Calculated properties

compound & space group & case & functional & remark & result \\
\hline
InGaZnO$_4$ in a low-density amorphous state at 5.24 g/cm³ & - & O atom (bonded to 2 In and 1 Ga; 2.91 Å from the defect) at an O vacancy (charge 0; the missing O was bonded to 2 Ga and 1 Zn; nearest metals Ga at 1.4 Å, Ga at 1.6 Å, Zn at 2.2 Å, Ga at 3.3 Å and In at 3.3 Å) & HSE06 on r2SCAN geometries & such values missed their lab check; a learned potential made the glass & ¹⁷O quadrupole coupling C_Q (eQV_zz/h) 6.17 MHz \\
gas-phase reaction Cd(NMe2)2 → CdH(NMe2) + MeN=CH2 & - & - & PBE0-D3(BJ) & not checked against measurements & heat of reaction at 298 K (ΔH, negative if exothermic) 68.9 kJ/mol; entropy change of the reaction at 298 K and 1 bar 163 J/(mol K) \\
SiCl$_3$OCH(CH$_3$)$_2$* on Si-terminated TiSi$_2$(021) (C49 phase, cell with a < c < b) & - & - & rev-vdW-DF2 & - & change in zero-point energy upon adsorption 0.01 eV; net Bader charge of the adsorbate -0.08 e; Δφ on adsorption at 1.36 nm² per adsorbate 0.12 eV; highest adsorbate normal-mode frequency (harmonic approximation) 3022 cm⁻¹ \\
gaseous RuCpEt(CO)2 & - & name: dicarbonyl(cyclopentadienyl)(ethyl)ruthenium & ωB97X-D3(BJ) & - & ZPE 4.609 eV \\
cyclo[CH(Si)CHCHCHCH] adsorbed on Si-terminated MnP-type RhSi(011) (axes b < a < c) & - & - & rev-vdW-DF2 & this method missed its lab check & energy of formation from SiH$_4$(g), CH$_4$(g) and H$_2$(g) 4.46 eV \\
MoSi$_2$ & I4/mmm, no. 139 & γ-line for a rigid shift of 1/2[1-11] on the (110) plane, 2.33 Å between the planes across the cut, 3% out-of-plane tensile strain, constant-stress enthalpy including the work term of the normal load & RPBE on r2SCAN geometries & not checked against measurements & unstable stacking energy, atoms relaxed laterally as well as along the fault normal 1680 mJ/m² \\
fully Si–OH terminated 4H-SiC(0001) (one OH per top Si) after Cl replaces 3.1 × 10¹⁴ OH per cm² & - & simulation cell with a 0.98 nm² cross-section parallel to the surface & r2SCAN+rVV10 & on the hexagonally stacked one of this polytype's two terraces; the starting surface has a lower form; this method missed its lab check on level shifts & VBM of the upper half of the slab vs. vacuum -6.33 eV; conduction band minimum of the slab's upper half relative to vacuum -3.40 eV \\
V_O–2F complex near the interface of a-HfO$_2$ on a-In$_2$O$_3$ & - & a-In$_2$O$_3$ side of interface 1, d = 6.5 Å & HSE & one site in one model; not checked against measurements & energy released on binding 2 free F atoms at constant charge +1 8.01 eV; energy released on binding 2 free F atoms at constant charge 0 9.47 eV \\
wurtzite AlN co-doped with Li (16.7% of cation sites) and P (16.7% of cation sites) & - & zero stress, one Al$_{32}$Li$_8$P$_8$N$_{48}$ special quasirandom structure (SQS) & r2SCAN+rVV10 & - & mean Z* of N normal to the c axis -2.49 e; mean Z*$_{zz}$ of N (z ∥ c) -2.59 e \\
bixbyite In$_2$O$_3$ & Ia-3, no. 206 & substitutional calcium impurity at the indium site (Ca$_\text{In}$), charge +1, spin 1, on the In site with 6 O at a mean 2.18 Å, about Ci symmetry, nucleus: In with 5 O at 2.08 to 2.21 Å, 2.55 Å from the atom with the most spin, mean of 2 alike & DD-PBE0 on HSE06 geometries & a lower, rearranged state exists; the isotropic part lacks core polarization & A$_{iso}$(¹¹⁵In) -105 MHz; anisotropic ¹¹⁵In hyperfine interaction constant b (A∥ = a + 2b) -1.36 MHz \\
ordered In$_{0.75}$Al$_{0.25}$As & P-43m, no. 215 & interstitial ruthenium atom (Ru$_\text{i}$), chemically ordered alloy & DD-RSH-CAM & a lower state may be missing; this method missed its lab check on levels & zero-phonon line for hole capture in charge state 0 0.60 eV \\
Si-Si oxidation in the Si(OH)$_3$-SiH$_3$ silicon cluster model by H$_2$O$_2$(aq) & - & stepwise oxidation mechanism, 3 additional explicit waters, etchant concentration 1 mol/L & r2SCAN-D4/SMD//B3LYP-D4 & this method missed its lab check & Gibbs free energy of the reactant complex relative to the separated reactants at 25 °C 14.0 kJ/mol; ΔG of the first intermediate (adduct) vs. separated reactants at 25 °C 52.7 kJ/mol; relative free energy at 25 °C of the adduct formed as the second intermediate, with the sum of the isolated reactants set to zero 49.5 kJ/mol; Gibbs energy of the third transition state relative to the separated reactants (Si-O forms, Si-Si breaks, O-O breaks and 2 H transfers, 25 °C) 52.4 kJ/mol; Gibbs free energy of the product complex relative to the separated reactants at 25 °C -531.0 kJ/mol \\
non-crystalline SiO$_2$ with 4.1 surface OH groups per square nanometer & - & (1-ethyl-1,4-cyclohexadiene)(ethylbenzene)ruthenium adsorbed on a full inhibitor layer of (dimethylamino)trimethylsilane (bound by SiMe3(NMe2) + H* → SiC3H9* + C2H7N; 2.8 per nm²), cell footprint 1.45 nm² & transition-state theory on HSE06-D3(BJ)//r2SCAN+rVV10 & not checked against measurements; crowded by its periodic images; one patch of a glass that a learned potential made; the slab has a lower form; with estimated vibrations & log10 of the first-order rate constant for molecular desorption in s⁻¹ at 150 °C 11.9 \\
bare Mo(110) & - & reaction [C6H5N]H* + Hf(NMe2)4 → [C6H5N]Hf(NMe2)3* + HNMe2 (Hf(NMe2)4 = tetrakis(dimethylamido)hafnium) at a full inhibitor layer of aniline (bound by aniline → C6H6N* + ½ H2; 2.6 per nm²), 1.54 nm² cell, gas at 10 Pa & transition-state theory on rev-vdW-DF2//r2SCAN+rVV10 & not checked against measurements; with estimated vibrations & log10 of the net rate per site in s⁻¹ at 150 °C, ignoring competing reactions -14.4; log10 of the net rate per site in s⁻¹ at 250 °C, ignoring competing reactions -12.8; log10 of the net rate per site in s⁻¹ at 350 °C, ignoring competing reactions -11.7 \\
reaction Ir(MeCp)(chd)* → Ir(cyclo[CH2CHCHCHCHCH])(MeCp)* + H* on Ir(111) precovered with 7.4 O per nm² & - & 1.61 nm² cell, chd: 1,3-cyclohexadiene & rev-vdW-DF2 & this method missed its lab check on clean surfaces' barriers; an adsorbed state may be short-lived & forward activation barrier from the adsorbed reactant 0.32 eV \\
homogeneous gas reaction in which ReF$_6$ and Si$_2$H$_6$ swap ligands to yield ReHF$_5$ and SiH$_3$SiH$_2$F & - & - & transition-state theory with Eckart tunneling on PW6B95-D3(BJ)//ωB97X-D3(BJ) & not checked against measurements; strong spin-orbit coupling is left out & decadic logarithm of the reaction rate constant in cm³ per molecule per second at 100 °C in the high-pressure limit -23.9; decadic logarithm of the reaction rate constant in cm³ per molecule per second at 200 °C in the high-pressure limit -21.9; decadic logarithm of the reaction rate constant in cm³ per molecule per second at 300 °C in the high-pressure limit -20.5; decadic logarithm of the reaction rate constant in cm³ per molecule per second at 400 °C in the high-pressure limit -19.5 \\
gas-phase reaction [AlMe2(OtBu)]2 → 2 AlMe2(OtBu) & - & - & a collision-limit estimate on PBE0-D3(BJ) & not checked against measurements & log10 of an upper bound on the high-pressure rate constant in s⁻¹ at 200 °C -6.5; log10 of an upper bound on the high-pressure rate constant in s⁻¹ at 300 °C -1.7; log10 of an upper bound on the high-pressure rate constant in s⁻¹ at 400 °C 1.7 \\
reactant adduct in the vapor-phase protolysis step RhCl(CO)$_2$ + CH$_3$OH → Rh(CH$_3$O)(CO)$_2$ + HCl & - & multiplicity: singlet & PBE0-D3(BJ)//ωB97X-D3(BJ) & not checked against measurements & 298 K enthalpy referenced to the isolated reactants -113.1 kJ/mol \\
AlRu & Pm-3m, no. 221 & [1-10]-oriented step edge on the (110) face, (3 3 -1) vicinal, 8.9 Å terraces, step height 1 layer, no reconstruction, 2nd-lowest-energy edge termination (PBEsol, midpoint μ), min. CN = 7 at Ru, Al deficit 0.5 atoms/period vs bulk + terraces & GGA-PBEsol & the same calculation in r2SCAN+rVV10 missed its lab check & E$_{step}$ per period (μ halfway between the pure-element limits) 1612 meV; E$_{step}$ per unit length (μ midway between the pure-element limits) 382.9 meV/Å; formation energy per step period at the chemical potential of elemental ruthenium 1305 meV; formation energy per step period at the chemical potential of elemental aluminum 1919 meV \\
gas-phase ligand exchange SiH3N(CH3)2 + AlH3 → SiH4 + AlH2(N(CH3)2) & - & - & ωB97X-D3(BJ) & - & entropy change of the reaction at 298 K and 1 bar -16.9 J/(mol K); ΔZPVE from reactants to products 3.6 kJ/mol \\
hexagonal La2O3 & P-3m1 & interstitial Mo, in the growth that favours it most, with chemical potentials relative to the elements of 0 eV for Mo & r2SCAN with HSE06 band edges & a lower state may be missing; not checked against measurements & defect formation energy ΔH$_D$,q (q = +3, E$_F$ = E$_V$) -4.99 eV; defect formation energy ΔH$_D$,q (q = +2, E$_F$ = E$_V$) -2.02 eV; defect formation energy ΔH$_D$,q (q = +1, E$_F$ = E$_V$) 0.99 eV; defect formation energy ΔH$_D$,q (q = 0, E$_F$ = E$_V$) 4.93 eV; energy of defect formation with the Fermi level at the gap centre 2.94 eV \\
ordered Hf$_{0.5}$Zr$_{0.5}$O$_2$ & Cmmm, no. 65 & substitutional cobalt impurity at the zirconium site (Co$_\text{Zr}$), Δμ$_i$ = 0 for all elements, relative to the elemental phases & HSE & a hybrid suits this metal reservoir poorly; not checked against measurements & energy of defect formation with the Fermi level at the gap centre 6.88 eV; favored charge state for the Fermi level at the gap center -2 e; defect formation energy ΔH$_D$,q (q = 0, E$_F$ = E$_V$) 9.71 eV; defect formation energy ΔH$_D$,q (q = -1, E$_F$ = E$_V$) 10.31 eV; defect formation energy ΔH$_D$,q (q = -2, E$_F$ = E$_V$) 12.20 eV \\
W(CO)$_2$⁻ + N$_2$ channel of dissociative attachment to W(CO)$_2$(N$_2$) in the gas phase & - & - & ωB97M-V//ωB97X-D3(BJ) & not checked against measurements; spin-contaminated & thermodynamic threshold energy at 0 K -0.38 eV \\
Si(100)-(2×1), with one Cl on each dimer atom & - & surface Si atom (bonded to 3 Si, and to C of the adsorbate; 1.9 Å below the adsorbate-free surface's top heavy atom) beside reacted GaEt3 (split into C4H10ClGa (with Cl from the slab, with no bond to the surface) and C2H5 (on Si)), coverage 0.85 per nm² & HSE06 ΔSCF on r2SCAN+rVV10 geometries & its lab check passed, but had no case like this; other products may be lower & Si 2p3/2 BE (vs. E$_{vac}$ of the adsorbate-free surface, one-point calibration to experiment) 105.08 eV; binding energy offset of the silicon 2p3/2 photoemission peak from the substrate's own peak 0.01 eV \\